DFT results

compound, system, theory, energy relative to the I-43d phase [meV/atom]
beta-Si3N4, P63 starting geometry, non-SCC DFTB (tight binding), -18.68